## ordered Si0.5Ge0.5 (Pmma, no. 51), under biaxial strain of -3% in the (100) plane
PET-OMAD-S (machine-learned potential) results
total energy per atom referenced to zero strain: 19.44 meV atom⁻¹
avg. in-plane stress (+ = tension): -4.871 GPa